crystal & space group & case & functional & remark & result \\
\hline
3C-silicon carbide & F-43m & Cu atom occupying a C lattice site, neutral charge state, spin moment 3 μB, defect density 1×10²⁰ cm⁻³ & HSE06 (partly with r2SCAN force constants) + T-matrix and Boltzmann transport & the same calculation in r2SCAN missed its lab check; leaves out scattering by the defect's spin or reorientation; from a small supercell, whose images affect the defect strongly & mean phonon-defect scattering rate from the force-constant change alone (2 THz) 0.23 ns⁻¹; mean phonon-defect scattering rate from the force-constant change alone (3 THz) 1.4 ns⁻¹; mean phonon-defect scattering rate from the force-constant change alone (4 THz) 7.2 ns⁻¹; mean phonon-defect scattering rate from the force-constant change alone (6 THz) 300 ns⁻¹; mean phonon-defect scattering rate from the force-constant change alone (8 THz) 120 ns⁻¹; mean phonon-defect scattering rate from the force-constant change alone (12 THz) 110 ns⁻¹ \\
zinc-blende BP & F-43m & H on P's site, charge +2, H relaxed off the site, no free-carrier scattering, 1e20 defects/cm³ & r2SCAN + T-matrix and Boltzmann transport & this method missed its lab check on dopants that give free carriers & mean phonon-defect scattering rate from the force-constant change alone (1.5 THz) 0.37 ns⁻¹; mean phonon-defect scattering rate from the force-constant change alone (2 THz) 1.3 ns⁻¹; mean phonon-defect scattering rate from the force-constant change alone (3 THz) 16 ns⁻¹; mean phonon-defect scattering rate from the force-constant change alone (4 THz) 86 ns⁻¹; mean phonon-defect scattering rate from the force-constant change alone (6 THz) 190 ns⁻¹; mean phonon-defect scattering rate from the force-constant change alone (8 THz) 200 ns⁻¹ \\
indium phosphide & - & C interstitial defect, q = +2, defect density 1×10²⁰ cm⁻³, without phonon-carrier scattering & r2SCAN + T-matrix and Boltzmann transport & this method missed its lab check on dopants that give free carriers; the defect's scattering is probably a little low & mean phonon-defect scattering rate from the force-constant change alone (0.5 THz) 0.46 ns⁻¹; mean phonon-defect scattering rate from the force-constant change alone (1 THz) 52 ns⁻¹; mean phonon-defect scattering rate from the force-constant change alone (1.5 THz) 89 ns⁻¹; mean phonon-defect scattering rate from the force-constant change alone (2 THz) 67 ns⁻¹; mean phonon-defect scattering rate from the force-constant change alone (3 THz) 74 ns⁻¹ \\
gallium nitride & - & Fe interstitial defect, charge state +1, 3 unpaired electrons, free-carrier scattering neglected, defect concentration 1 × 10²⁰ cm⁻³ & HSE06 (partly with r2SCAN force constants) + T-matrix and Boltzmann transport & the same calculation in r2SCAN missed its lab check on dopants that give free carriers; the defect's scattering is probably a little low; leaves out scattering by the defect's spin or reorientation & mean phonon-defect scattering rate from the force-constant change alone (1 THz) 0.074 ns⁻¹; mean phonon-defect scattering rate from the force-constant change alone (1.5 THz) 0.43 ns⁻¹; mean phonon-defect scattering rate from the force-constant change alone (2 THz) 1.7 ns⁻¹; mean phonon-defect scattering rate from the force-constant change alone (3 THz) 16 ns⁻¹; mean phonon-defect scattering rate from the force-constant change alone (4 THz) 120 ns⁻¹; mean phonon-defect scattering rate from the force-constant change alone (6 THz) 95 ns⁻¹ \\
ZnInGaO4 & R3m & Nb on In's site, ordered model, charge +2, no free-carrier scattering, 1e20 defects/cm³ & HSE06 (partly with r2SCAN force constants) + T-matrix and Boltzmann transport & the same calculation in r2SCAN missed its lab check on dopants that give free carriers; the defect's scattering is probably a little low; the change in the bonds probably reaches beyond the atoms calculated; the real, disordered material conducts heat much less well & mean phonon-defect scattering rate from the force-constant change alone (1 THz) 0.40 ns⁻¹; mean phonon-defect scattering rate from the force-constant change alone (1.5 THz) 3.3 ns⁻¹; mean phonon-defect scattering rate from the force-constant change alone (2 THz) 62 ns⁻¹ \\
monoclinic HfO2 & P21/c & P on O's site, threefold O site, charge +1, P relaxed off the site, like an interstitial beside a vacancy, no free-carrier scattering, 1e20 defects/cm³ & PBEsol (partly with r2SCAN force constants) + T-matrix and Boltzmann transport & the same calculation in r2SCAN missed its lab check on dopants that give free carriers; the defect's scattering is probably a little low; the host's anharmonic force constants fit less well than usual & mean phonon-defect scattering rate from the force-constant change alone (1.5 THz) 9.8 ns⁻¹; mean phonon-defect scattering rate from the force-constant change alone (2 THz) 39 ns⁻¹; mean phonon-defect scattering rate from the force-constant change alone (3 THz) 73 ns⁻¹; mean phonon-defect scattering rate from the force-constant change alone (4 THz) 84 ns⁻¹; mean phonon-defect scattering rate from the force-constant change alone (6 THz) 120 ns⁻¹; mean phonon-defect scattering rate from the force-constant change alone (8 THz) 120 ns⁻¹ \\
zinc telluride & - & H interstitial defect, q = -1, defect density 1×10²⁰ cm⁻³, without phonon-carrier scattering & HSE06 (partly with r2SCAN force constants) + T-matrix and Boltzmann transport & the same calculation in r2SCAN missed its lab check on dopants that give free carriers; the defect's scattering is probably a little low; rough, as an atom is too loosely held to be harmonic & mean phonon-defect scattering rate from the force-constant change alone (0.5 THz) 1.7 ns⁻¹; mean phonon-defect scattering rate from the force-constant change alone (1 THz) 18 ns⁻¹; mean phonon-defect scattering rate from the force-constant change alone (1.5 THz) 51 ns⁻¹; mean phonon-defect scattering rate from the force-constant change alone (2 THz) 59 ns⁻¹ \\
bixbyite indium(III) oxide & Ia-3 & Ir atom occupying an In lattice site, S6 In site, +1 charge, spin-polarized with 1 unpaired electron(s), phonon–carrier scattering neglected, defect density 1e20 cm⁻³ & r2SCAN + T-matrix and Boltzmann transport & this method missed its lab check on dopants that give free carriers; the defect's scattering is probably a little low; leaves out scattering by the defect's spin or reorientation & mean phonon-defect scattering rate from the force-constant change alone (0.5 THz) 0.011 ns⁻¹; mean phonon-defect scattering rate from the force-constant change alone (1 THz) 0.16 ns⁻¹; mean phonon-defect scattering rate from the force-constant change alone (1.5 THz) 0.78 ns⁻¹; mean phonon-defect scattering rate from the force-constant change alone (2 THz) 2.6 ns⁻¹; mean phonon-defect scattering rate from the force-constant change alone (3 THz) 20 ns⁻¹; mean phonon-defect scattering rate from the force-constant change alone (4 THz) 34 ns⁻¹ \\
indium nitride & - & vanadium atom occupying an In lattice site, q = +2, defect density 1×10²⁰ cm⁻³, without phonon-carrier scattering & PBEsol (partly with r2SCAN force constants) + T-matrix and Boltzmann transport & the same calculation in r2SCAN missed its lab check on dopants that give free carriers; the defect's scattering is probably a little low; the change in the bonds probably reaches beyond the atoms calculated; from a small supercell, whose images affect the defect strongly; the host's gap nearly or wholly closes in this functional & mean phonon-defect scattering rate from the force-constant change alone (0.5 THz) 0.011 ns⁻¹; mean phonon-defect scattering rate from the force-constant change alone (1 THz) 0.21 ns⁻¹; mean phonon-defect scattering rate from the force-constant change alone (1.5 THz) 1.5 ns⁻¹; mean phonon-defect scattering rate from the force-constant change alone (2 THz) 7.0 ns⁻¹; mean phonon-defect scattering rate from the force-constant change alone (3 THz) 44 ns⁻¹; mean phonon-defect scattering rate from the force-constant change alone (4 THz) 63 ns⁻¹ \\
β-silicon nitride & P63/m & B atom occupying a Si lattice site, neutral charge state, 1 unpaired electron, defect concentration 1 × 10²⁰ cm⁻³ & r2SCAN + T-matrix and Boltzmann transport & this method missed its lab check; leaves out scattering by the defect's spin or reorientation; this method makes the pure crystal's conductivity far too high & mean phonon-defect scattering rate from the force-constant change alone (2 THz) 0.14 ns⁻¹; mean phonon-defect scattering rate from the force-constant change alone (3 THz) 1.1 ns⁻¹; mean phonon-defect scattering rate from the force-constant change alone (4 THz) 2.5 ns⁻¹; mean phonon-defect scattering rate from the force-constant change alone (6 THz) 54 ns⁻¹; mean phonon-defect scattering rate from the force-constant change alone (8 THz) 72 ns⁻¹; mean phonon-defect scattering rate from the force-constant change alone (12 THz) 70 ns⁻¹ \\
cubic diamond (carbon) & - & substitutional Se atom, defect charge +1, spin moment 1 μB, 1×10²⁰ defects per cm³, phonon-electron scattering not included & r2SCAN + T-matrix and Boltzmann transport & this method missed its lab check on dopants that give free carriers; leaves out scattering by the defect's spin or reorientation & mean phonon-defect scattering rate from the force-constant change alone (4 THz) 3.5 ns⁻¹; mean phonon-defect scattering rate from the force-constant change alone (6 THz) 32 ns⁻¹; mean phonon-defect scattering rate from the force-constant change alone (8 THz) 240 ns⁻¹; mean phonon-defect scattering rate from the force-constant change alone (12 THz) 220 ns⁻¹; mean phonon-defect scattering rate from the force-constant change alone (16 THz) 110 ns⁻¹; mean phonon-defect scattering rate from the force-constant change alone (24 THz) 94 ns⁻¹ \\
β-Ga2O3 & C2/m & Mn on Ga's site, octahedral Ga site, neutral, 4 unpaired electrons, 1e20 defects/cm³ & r2SCAN + T-matrix and Boltzmann transport & this method missed its lab check; leaves out scattering by the defect's spin or reorientation & mean phonon-defect scattering rate from the force-constant change alone (1.5 THz) 3.4 ns⁻¹; mean phonon-defect scattering rate from the force-constant change alone (2 THz) 14 ns⁻¹; mean phonon-defect scattering rate from the force-constant change alone (3 THz) 29 ns⁻¹; mean phonon-defect scattering rate from the force-constant change alone (4 THz) 21 ns⁻¹; mean phonon-defect scattering rate from the force-constant change alone (6 THz) 17 ns⁻¹ \\
MgO & Fm-3m & V on Mg's site, charge +1, 2 unpaired electrons, no free-carrier scattering, 1e20 defects/cm³ & r2SCAN + T-matrix and Boltzmann transport & this method missed its lab check on dopants that give free carriers; the defect's scattering is probably a little low; leaves out scattering by the defect's spin or reorientation & mean phonon-defect scattering rate from the force-constant change alone (2 THz) 0.038 ns⁻¹; mean phonon-defect scattering rate from the force-constant change alone (3 THz) 0.17 ns⁻¹; mean phonon-defect scattering rate from the force-constant change alone (4 THz) 0.47 ns⁻¹; mean phonon-defect scattering rate from the force-constant change alone (6 THz) 2.8 ns⁻¹; mean phonon-defect scattering rate from the force-constant change alone (8 THz) 20 ns⁻¹; mean phonon-defect scattering rate from the force-constant change alone (12 THz) 87 ns⁻¹ \\
gallium antimonide & - & H atom occupying a Sb lattice site, neutral, off-site H, vacancy–interstitial-like, defect concentration 1×10²⁰ cm⁻³ & PBEsol (partly with r2SCAN force constants) + T-matrix and Boltzmann transport & the same calculation in r2SCAN missed its lab check; from a small supercell, whose images affect the defect strongly; the host's gap nearly or wholly closes in this functional; rough, as an atom is too loosely held to be harmonic & mean phonon-defect scattering rate from the force-constant change alone (0.5 THz) 9.2 ns⁻¹; mean phonon-defect scattering rate from the force-constant change alone (1 THz) 34 ns⁻¹; mean phonon-defect scattering rate from the force-constant change alone (1.5 THz) 84 ns⁻¹; mean phonon-defect scattering rate from the force-constant change alone (2 THz) 100 ns⁻¹; mean phonon-defect scattering rate from the force-constant change alone (3 THz) 140 ns⁻¹ \\
zinc-blende aluminum phosphide & F-43m & Ru atom occupying an Al lattice site, q = +1, defect density 1×10²⁰ cm⁻³, without phonon-carrier scattering & HSE06 (partly with r2SCAN force constants) + T-matrix and Boltzmann transport & the same calculation in r2SCAN missed its lab check on dopants that give free carriers; the defect's scattering is probably a little low & mean phonon-defect scattering rate from the force-constant change alone (1 THz) 0.0044 ns⁻¹; mean phonon-defect scattering rate from the force-constant change alone (1.5 THz) 0.031 ns⁻¹; mean phonon-defect scattering rate from the force-constant change alone (2 THz) 0.19 ns⁻¹; mean phonon-defect scattering rate from the force-constant change alone (3 THz) 4.0 ns⁻¹; mean phonon-defect scattering rate from the force-constant change alone (4 THz) 17 ns⁻¹; mean phonon-defect scattering rate from the force-constant change alone (6 THz) 25 ns⁻¹ \\
aluminum nitride & - & Cr atom occupying an Al lattice site, neutral charge state, spin moment 3 μB, defect density 1×10²⁰ cm⁻³ & HSE06 (partly with r2SCAN force constants) + T-matrix and Boltzmann transport & the same calculation in r2SCAN missed its lab check; leaves out scattering by the defect's spin or reorientation; from a small supercell, whose images affect the defect strongly; the force constants are rough & mean phonon-defect scattering rate from the force-constant change alone (2 THz) 2.3 ns⁻¹; mean phonon-defect scattering rate from the force-constant change alone (3 THz) 17 ns⁻¹; mean phonon-defect scattering rate from the force-constant change alone (4 THz) 84 ns⁻¹; mean phonon-defect scattering rate from the force-constant change alone (6 THz) 110 ns⁻¹; mean phonon-defect scattering rate from the force-constant change alone (8 THz) 61 ns⁻¹; mean phonon-defect scattering rate from the force-constant change alone (12 THz) 26 ns⁻¹ \\